Simulation summary

With HSE06 on r²SCAN geometries, we obtain for an O atom (bonded to 2 In and 1 Ga at 1.82 to 2.14 Å) in underdense amorphous InGaZnO4 of density 5.24 g/cm³ (no defects, quench #4) (remark: such values missed their lab check; a learned potential made the glass) a ¹⁷O quadrupolar coupling constant C_Q of 5.21 MHz.